First-principles data

Task: estimate the r²SCAN+rVV10 on r²SCAN geometries result for one impact of a neutral 25 eV Kr atom on amorphous SiO2 with 1.4 free OH per nm² (incident along the normal, on a line that passes 0.34 Å from O 0.6 Å below the top and 1.46 Å from Si 1.2 Å below the top, slab at 0 K) (remark: not checked against measurements; a longer run might end differently; one trajectory, not a mean; a learned potential made the glass; too near zero to tell its sign).
Answer: long-term energy change, relaxed Kr-bearing slab and sputtered species at rest, relative to the intact slab plus the free Kr projectile -0.23 eV

Q: What does r²SCAN on HSE06 geometries give for a C–La defect pair (C_O–La_Hf) in m-HfO₂ (charge 0, spin 1/2, on the O site with 4 Hf at a mean 2.20 Å, about C1 symmetry, nucleus: La with 6 O at 2.24 to 2.45 Å and 1 C at 2.56 Å, part of the defect, 2.56 Å from the atom with the most spin)?
A: The spin-up minus spin-down electron count in the atom's Voronoi cell is 0.027 electrons.